Computed values

Calculations on a Nb substitutional on Pt in FeSi-type AlPt (1/16 substitution) with AM05 (remark: doubtful: it includes the strain energy of another functional's geometry) yield a substitution energy of 3.06 eV.

With r2SCAN meta-GGA, we obtain for the (10-10) surface of TaNiGa in P-62m (5.4 Å film) a work function Φ of 4.26 eV.

With PBEsol+DMFT, we obtain for a N substitutional on O (site 4 of 6) in triclinic MnO2Rb in P-1, No. 2 (1/12 substitution) (remark: not the ground state) a largest long-lived d-shell local moment in the paramagnetic state of 3.891 μ_B and a max. d-shell μ_inst of 3.991 μ_B.

Calculations on a Se substitutional on Te (site 3 of 3) in monoclinic Ag2SnTe3 in Cc, No. 9 (1/18 substitution) with rev-vdW-DF2 (remark: doubtful: it includes the strain energy of another functional's geometry) yield a substitution energy of -0.19 eV.

Calculations on monoclinic Ba3Cd3Ga6Li2Zn in C2, No. 5 with HSE06 hybrid DFT (remark: doubtful: it includes the strain energy of another functional's geometry) yield an alloy formation enthalpy from the Imm2 parent compounds BaZnCdGa2 and BaLiCdGa2 of -0.752 meV per atom.

With DFT (PBEsol), we obtain for a H substitutional on O (site 2 of 3) in monoclinic Ba2F4O3W in Cc, No. 9 (1/12 substitution) a substitution energy of 4.19 eV.

With r2SCAN meta-GGA, we obtain for neutral antisite W on the Mo sublattice in tetragonal Mo2TaW5 in I4/mmm, No. 139 (32-atom supercell) a near-Fermi-level density of states (DOS, window half-width ≈ 0.4 eV) of 0.403 states/eV per atom.

Calculations on a thin film exposing the (11-20) face of C4Ta2WZr (roughly 8 Å in thickness, outermost Ta sites occupied by Nb) with HSE06 hybrid DFT yield a near-Fermi-level density of states (DOS, window half-width ≈ 0.2 eV) of 0.320 states/eV per atom.